Computed values

r²SCAN run on DyRu2Si2 [I4/mmm], single tellurium impurity atom (remark: it replaces Si; with a chemical potential of -1.92 eV for the replaced atom) finished: dissolution energy from the elemental solute = -0.52 eV
r²SCAN run on iron monoaluminide [P4/mmm], single silicon impurity atom (remark: it replaces Al; with a chemical potential of -0.29 eV for the replaced atom) finished: dissolution energy from the elemental solute = -0.32 eV
r²SCAN run on Cu9Ga4 [P-43m], dilute Mg solute (remark: it replaces Ga; with a chemical potential of -0.27 eV for the replaced atom) finished: dissolution energy from the elemental solute = -0.20 eV
r²SCAN run on Sr3Al2Ge2 [Immm], single gallium impurity atom (remark: it replaces Ge; with a chemical potential of -1.37 eV for the replaced atom) finished: dissolution energy from the elemental solute = -0.77 eV
r²SCAN run on Co2N [Pnnm], dilute Zr solute on Co's site (remark: with a chemical potential of 0.0 eV for the replaced atom) finished: dissolution energy from the elemental solute = -1.97 eV
r²SCAN run on HfRhGa [P-62m], single copper impurity atom (remark: it replaces Rh; with a chemical potential of -1.41 eV for the replaced atom) finished: dissolution energy from the elemental solute = -0.36 eV
r²SCAN run on BaIr2Si2 [P21/c], dilute B solute on Si's site (remark: with a chemical potential of -1.85 eV for the replaced atom) finished: dissolution energy from the elemental solute = -0.66 eV
r²SCAN run on CoNi3Si8 [Pm-3m], single barium impurity atom (remark: it replaces Si; with a chemical potential of -0.21 eV for the replaced atom) finished: dissolution energy from the elemental solute = 6.25 eV
r²SCAN run on τ7-Fe2Al3Si3, dilute C_Si (remark: with a chemical potential of 0.0 eV for the replaced atom) finished: dissolution energy from the elemental solute = 2.49 eV
r²SCAN run on CaAg2Ge2 [I4/mmm], single lanthanum impurity atom (remark: it replaces Ca; with a chemical potential of -1.68 eV for the replaced atom) finished: dissolution energy from the elemental solute = -2.66 eV
r²SCAN run on HfTi7N8 [Fm-3m], dilute O_N (remark: with a chemical potential of -2.92 eV for the replaced atom) finished: dissolution energy from the elemental solute = -4.68 eV
r²SCAN run on orthorhombic dichromium boride, dilute O_B (remark: with a chemical potential of -0.85 eV for the replaced atom) finished: dissolution energy from the elemental solute = -0.14 eV
r²SCAN run on ZrCuSiP [P4/nmm], single gallium impurity atom (remark: it replaces Si; with a chemical potential of 0.0 eV for the replaced atom) finished: dissolution energy from the elemental solute = 0.20 eV
r²SCAN run on bcc niobium metal, single hafnium impurity atom (remark: it replaces Nb) finished: dissolution energy from the elemental solute = 0.25 eV, solution energy at the solubility limit = 0.25 eV, volume change = 3.7 Å³ per solute atom, strongest impurity–vacancy binding energy (vacancy on a neighbouring site) = 0.38 eV
r²SCAN run on Sc4GeS2 [Cmcm], single barium impurity atom (remark: it replaces Sc; with a chemical potential of 0.0 eV for the replaced atom) finished: dissolution energy from the elemental solute = 1.49 eV
r²SCAN run on SrNiSn3 [I4mm], dilute Cu solute (remark: it replaces Ni; with a chemical potential of -0.42 eV for the replaced atom) finished: dissolution energy from the elemental solute = 0.08 eV
r²SCAN run on TaW3 [Fm-3m], dilute Pd solute (remark: it replaces W; with a chemical potential of -0.03 eV for the replaced atom) finished: dissolution energy from the elemental solute = 1.03 eV
r²SCAN run on Au [Fm-3m], dilute Cu solute (remark: it replaces Au) finished: dissolution energy from the elemental solute = -0.01 eV, solution energy at the solubility limit = 0.13 eV, volume change = -5.0 Å³ per solute atom, strongest impurity–vacancy binding energy (vacancy on a neighbouring site) = -0.06 eV
r²SCAN run on Mg5Pd2 [P6_3/mmc], single silicon impurity atom (remark: it replaces Mg; with a chemical potential of -0.11 eV for the replaced atom) finished: dissolution energy from the elemental solute = -0.52 eV
r²SCAN run on η-Ta2N3, single aluminum impurity atom (remark: it replaces Ta; with a chemical potential of -1.7 eV for the replaced atom) finished: dissolution energy from the elemental solute = -0.20 eV
r²SCAN+rVV10 run on Sb8Te9 [R-3m], single aluminum impurity atom (remark: it replaces Sb; with a chemical potential of -0.02 eV for the replaced atom) finished: dissolution energy from the elemental solute = -0.66 eV
r²SCAN run on MnCoP [Pnma], single hafnium impurity atom (remark: it replaces Mn; with a chemical potential of -0.91 eV for the replaced atom) finished: dissolution energy from the elemental solute = -1.52 eV
r²SCAN run on La3V2N6 [I4/mmm], single aluminum impurity atom (remark: it replaces V; with a chemical potential of -2.29 eV for the replaced atom) finished: dissolution energy from the elemental solute = -1.79 eV
r²SCAN run on hcp hafnium, single germanium impurity atom (remark: it replaces Hf) finished: dissolution energy from the elemental solute = -0.64 eV, solution energy at the solubility limit = 1.51 eV, volume change = -9.7 Å³ per solute atom
r²SCAN run on Hf2AlSi2 [Immm], single cobalt impurity atom (remark: it replaces Al; with a chemical potential of -0.01 eV for the replaced atom) finished: dissolution energy from the elemental solute = -1.29 eV
r²SCAN run on eta-AuSn4 [Ccce], single gallium impurity atom (remark: it replaces Sn; with a chemical potential of 0.0 eV for the replaced atom) finished: dissolution energy from the elemental solute = -0.05 eV
r²SCAN run on MnCu3 [Pm-3m], single chromium impurity atom (remark: it replaces Cu; with a chemical potential of 0.0 eV for the replaced atom) finished: dissolution energy from the elemental solute = 0.00 eV
r²SCAN run on SRO [R-3c], single tantalum impurity atom (remark: it replaces Ru; with a chemical potential of -1.2 eV for the replaced atom) finished: dissolution energy from the elemental solute = -8.39 eV
r²SCAN run on ε-Cu3Sn [Pmmn], dilute Au solute (remark: it replaces Sn; with a chemical potential of 0.0 eV for the replaced atom) finished: dissolution energy from the elemental solute = -0.19 eV
r²SCAN run on Ta4AlC3 MAX phase, single copper impurity atom (remark: it replaces Al; with a chemical potential of -0.16 eV for the replaced atom) finished: dissolution energy from the elemental solute = 0.21 eV
r²SCAN run on TiPt8 [I4/mmm], dilute Ba solute (remark: it replaces Ti; with a chemical potential of -4.39 eV for the replaced atom) finished: dissolution energy from the elemental solute = 1.43 eV
r²SCAN run on LiMg2Ga [Fm-3m], single aluminum impurity atom (remark: it replaces Ga; with a chemical potential of -0.6 eV for the replaced atom) finished: dissolution energy from the elemental solute = -0.07 eV